Simulation summary

tolbachite (CuCl2) in C2/m by rev-vdW-DF2 => mean bond length between the Cl site and its 2 nearest neighbours 2.286 Å
MoMnCl5 in C2/c by r2SCAN => mean bond length between the Cl site and its 2 nearest neighbours 2.415 Å
Cl6 In1 Sb1 in C2/m, monoclinic by r2SCAN => mean bond length between the Cl site and its 2 nearest neighbours 2.595 Å